Calculated properties

formula	space group	case	functional	remark	result
diamond (carbon)	-	W interstitial defect	r²SCAN with HSE06 band edges	a lower state may be missing; not converged with the cell's size	ZPL energy for electron capture by the +1 charge state 4.25 eV; lattice reorganization energy λ (e⁻ capture, initial q = +1) 0.43 eV; average phonon energy for electron capture in charge state +1 99 meV; lower bound on the HR factor for electron capture at charge +1 4.4; classical nonradiative multiphonon (NMP) barrier for electron capture in charge state +1 8.42 eV; full width at half maximum of the emission band at 300 K for electron capture at charge +1 0.50 eV
gas-phase dissociative ionization e⁻ + GaMe(iBu) → GaMe + iBu⁺ (rearranged) + 2 e⁻	-	-	PBE0-D3(BJ)//ωB97X-D3(BJ)	not checked against measurements	reaction threshold energy from thermochemistry at 0 K 7.75 eV
baddeleyite (zirconium oxide)	-	La incorporated on the Zr sublattice, charge +1, spin 1, about C1 symmetry, nucleus: Zr with 7 O at 2.01 to 2.35 Å, 2.13 Å from the atom with the most spin	PBEsol on HSE06 geometries	a lower, rearranged state exists	quadrupolar coupling constant of ⁹¹Zr -42.6 MHz; Voronoi spin population of the atom -0.010 electrons
O vacancy in amorphous In–Ga–Zn–O with a cation ratio In:Ga:Zn of 1:3:2	-	model 4 (168 atoms/cell)	HSE06 (relaxed in HSE06)	a learned potential made the glass; not checked against measurements; corrected for the glass's own relaxation	activation energy for long-range migration out of the deepest trap site, charge +2 1.57 eV
bare tungsten(110)	-	reaction MoF6 → MoF4* + F* + F* (in which further bonds part too), 1.13 nm² periodic slab model	r²SCAN+rVV10	not checked against measurements; other bonds change too	reaction energy before product desorption, relative to the separated reactants, with the surface annealed -5.88 eV
amorphous Si3N4 with surface densities of 4.3 NH2 and 4.3 NH per nm²	-	HfCl4 adsorbed on a full inhibitor layer of trichloro(propyl)silane (bound by Si(nPr)Cl3 + H* → SiC3H7Cl2* + HCl; 2.6 per nm²), 10 Pa gas pressure, 1.16 nm² cell	transition-state theory on ωB97M-V//r²SCAN+rVV10	not checked against measurements; one patch of a glass that a learned potential made; the slab has a lower form; with estimated vibrations	log10 of the equilibrium fractional coverage by the intact molecule at 250 °C, ignoring reactions -7.2
glassy InGaZnO4	-	O atom (neighbours Ga at 1.86 Å (which has 4 O), In at 2.15 Å (6 O), In at 2.16 Å (5 O); 2.57 Å from the defect) at interstitial H (charge -1; as H on metal; nearest metals Zn at 1.7 Å, Ga at 1.7 Å, Ga at 3.1 Å, In at 3.4 Å and In at 3.4 Å)	LAK on r²SCAN geometries	such values missed their lab check; a learned potential made the glass; usually not the lowest form at this charge; includes a lasting rearrangement of the glass	¹⁷O QCC (C_Q) 3.60 MHz; EFG asymmetry parameter η 0.44
amorphous SiO2 with 4.1 OH per nm²	-	reaction O-[C2H6ClSi]* + MoCl5 → O-MoCl4* + [C2H6ClSi]Cl at a full inhibitor layer of dichlorodimethylsilane (bound by SiMe2Cl2 + H* → SiC2H6Cl* + HCl; 2.8 per nm²), 1.45 nm² cell, gas at 10 Pa	transition-state theory on rev-vdW-DF2//r²SCAN+rVV10	not checked against measurements; an unconfirmed saddle; one patch of a glass that a learned potential made; the slab has a lower form; with estimated vibrations	log₁₀ of the net reaction rate per surface site (s⁻¹) at 250 °C, side reactions ignored -22.4; log₁₀ of the net reaction rate per surface site (s⁻¹) at 400 °C, side reactions ignored -17.8; log₁₀ of the net reaction rate per surface site (s⁻¹) at 550 °C, side reactions ignored -14.9
polar orthorhombic (Pca21) Hf0.5Zr0.5O2 with Si on 6.25% of the cation sites	-	(111) film at -1% biaxial strain, one quasi-random Hf15Zr15Si2O64 cell	r²SCAN+rVV10	-	effective coordination number of O 3.1; d_mean(O), bond length 2.081 Å
zincblende aluminium arsenide	F-43m, no. 216	Fe incorporated on the Al sublattice, 1×10^20 uncharged defects per cm³, each with 5 unpaired electrons	HSE06 (partly with r²SCAN force constants) + T-matrix and Boltzmann transport	the same calculation in r2SCAN missed its lab check; leaves out scattering by the defect's spin or reorientation	average phonon-defect scattering rate at 0.5 THz 0.015 ns⁻¹; average phonon-defect scattering rate at 1 THz 0.27 ns⁻¹; average phonon-defect scattering rate at 1.5 THz 1.8 ns⁻¹; average phonon-defect scattering rate at 2 THz 9.8 ns⁻¹; average phonon-defect scattering rate at 3 THz 42 ns⁻¹; average phonon-defect scattering rate at 4 THz 38 ns⁻¹
Ge (Fd-3m) with Ga on 1.56% of the Ge sites (6.8×10²⁰ cm⁻³)	-	periodic array of neutral dopants, at the undoped r2SCAN lattice, no spin-orbit coupling, conduction band edge taken at L	r²SCAN	not checked against measurements	energy separation of the Γ valley from the lowest conduction band minimum in the undoped crystal -0.061 eV; Δ(EΓ − Ec) of the Γ conduction valley on doping 0.019 eV; Δ-valley energy at 0.81 Γ–X relative to the CBM (undoped) 0.346 eV; dopant-induced change in the offset from the band edge of the conduction valley at 0.81 of the Γ–X line -0.010 eV
4H-carborundum	P63mc, no. 186	C-on-Si antisite defect neighboring F incorporated on the C sublattice, 4H polytype, charge state +3, point group Cs	r²SCAN	-	mean C–C distance (defect C to 3 neighbours) 1.524 Å; mean F–Si distance (defect F to 2 Si neighbours) 1.925 Å; total spin magnetic moment 0 μ_B
baddeleyite-type hafnium dioxide	-	F incorporated on the O sublattice neighboring a F interstitial defect, charge -1, spin 1/2, on the O site with 3 Hf at a mean 2.08 Å, about C1 symmetry, nucleus: Hf with 6 O at 2.12 to 2.23 Å and 2 F at 2.30 to 2.65 Å, with the most spin	DD-PBE0 on HSE06 geometries	hardly checked against measurements for such a metal; the orbital term is left out, and may be large; the isotropic part lacks core polarization	A_iso(¹⁷⁷Hf) -11.9 MHz; axial hyperfine constant b of hafnium-177 with A∥ = a + 2b 7.04 MHz
gas-phase reaction TaF5(PH3) → TaF5 + PH3	-	-	a collision-limit estimate on CCSD(T)//PBE0-D3(BJ)	not checked against measurements	log10 k∞ (s⁻¹), upper bound, 200 °C 10.0; log10 k∞ (s⁻¹), upper bound, 300 °C 11.0; log10 k∞ (s⁻¹), upper bound, 400 °C 11.8
complex of PtClI(CO)2 with AlClI2 formed when PtCl2(CO)2 and AlI3 exchange ligands in the gas phase	-	multiplicity: singlet	PW6B95-D3(BJ)//ωB97X-D3(BJ)	not checked against measurements	relative enthalpy at 298 K (vs. separated reactants) -146.6 kJ/mol
amorphous organosilicate dielectric (SiCOH) averaging 0.67 methyl groups per silicon atom (simulated as Si27C18O45H54)	-	reaction Si-O + H2S → Si-SH + H-O of one molecule with one Si-O bond, post-reaction configuration for one bond chosen for a low-lying saddle point, originally 1.63 Å long, with target Si attached to 3 O and 1 C and departing O to 2 Si at 140° relative to the bond	r²SCAN+rVV10	the glass is a bond-switching model	distance between the attacked Si and the leaving O 3.98 Å; Si–S_mol distance at the attacked Si 2.13 Å; internuclear distance r from the transferred H to the S of the attacking molecule 3.12 Å; distance between the leaving O and the transferred H 0.97 Å
amorphous Ta2O5 with 4.7 OH per 100 Å² of surface	-	reaction O-H* + Hf(NEtMe)4 → O-Hf(NEtMe)3* + HNEtMe (Hf(NEtMe)4 = tetrakis(ethylmethylamido)hafnium), 10 Pa gas pressure, 1.27 nm² cell	transition-state theory on HSE06-D3(BJ)//r²SCAN+rVV10	r2SCAN+rVV10 missed its lab check on sticking probabilities; an upper limit; no saddle was found; one patch of a glass that a learned potential made; the slab has a lower form	base-10 logarithm of the reactive sticking coefficient, 250 °C 0.0
pristine (100) surface of TiC	-	reaction SiMe3(NMe2) → SiMe3* + NMe2* (SiMe3(NMe2) = (dimethylamino)trimethylsilane), 1.21 nm² periodic slab model	RPBE//r²SCAN+rVV10	r2SCAN+rVV10 missed its lab check on barriers	energy barrier with respect to the adsorbed state 1.74 eV; transition-state level, with the zero of energy at the separated reactants 2.34 eV
reaction Ru(CH2CHCH2)2(cod)(g) + 28 O3(g) → Ru(s) + 14 CO2(g) + 11 H2(g) + 28 O2(g)	-	cod: 1,5-cyclooctadiene	r²SCAN+rVV10//rev-vdW-DF2	this method missed its lab check, putting depositions too far uphill	ΔE_rxn (electronic) -103.78 eV; reaction Gibbs energy at 200 °C with all gaseous species at partial pressures of 1 bar -121.10 eV; reaction Gibbs energy at 300 °C with all gaseous species at partial pressures of 1 bar -124.40 eV; reaction Gibbs energy at 400 °C with all gaseous species at partial pressures of 1 bar -127.66 eV
bare, unpassivated (110) NiAl	-	F atom (bonded to Al of the surface) of reacted CF (split into C (on Al and Ni) and F (on Al)), surface coverage 1.08 nm⁻²	PBEsol ΔSCF on r²SCAN+rVV10 geometries	not checked against measurements; other products may be lower	F 1s XPS chemical shift referenced to F bonded to H in the free HF molecule after addition of the adsorbate-free surface's work function -6.05 eV
*BHCl → *BH + *Cl over Ni(111)	-	-	harmonic transition-state theory on optB88-vdW//rev-vdW-DF2	the same calculation in rev-vdW-DF2 missed its lab check on barriers; the saddle has no imaginary mode on a rigid slab	log10 of the forward rate constant in s⁻¹ at 200 °C 7.7; log10 of the forward rate constant in s⁻¹ at 300 °C 8.6; log10 of the forward rate constant in s⁻¹ at 400 °C 9.2; lg(k_rev/s⁻¹) at 300 °C, site-normalised, unit coverages 6.2
gaseous MoO(OEt)	-	name: ethoxooxomolybdenum	ωB97M-V//ωB97X-D3(BJ)	-	Mo 5s character of the orbital vacated on vertical ionization 49 %; Mo 4d character of the orbital vacated on vertical ionization 29 %; O 2p character of the orbital vacated on vertical ionization 15 %; vacated-MO fraction outside the free atoms' occupied AO shells (vertical ionization) 7 %; RMS radius of the vertically ionized orbital 1.7 Å
Ca- and Mo-codoped o-HfO2 (Pca2₁), Ca at 6.25% and Mo at 6.25% of the cation sublattice	-	stress-free, single Hf28Ca2Mo2O64 special quasirandom structure, collective polarization reversal through the Pbcm intermediate with oxygen crossing the cation planes	r²SCAN+rVV10	not checked against measurements	polarization switching barrier 145.1 meV per formula unit; ΔE between final and initial polarization states, E_final − E_initial, with dopants kept on their original sites 2.6 meV per formula unit; ½ΔP on switching, c-axis component 67.9 μC cm⁻²
the gas-phase oxidative addition Co(CO)3 + HCl → CoHCl(CO)3	-	-	ωB97X-D3(BJ)	-	atomic charge of Co in the first reactant from Hirshfeld population analysis 0.06 e; d(Cl–H) of the reacting bond in the second reactant 1.28 Å; Mayer bond order (MBO) of the reactive Cl–H bond in the second reactant 0.99; Hirshfeld partial charge on the Cl atom of the second reactant -0.13 e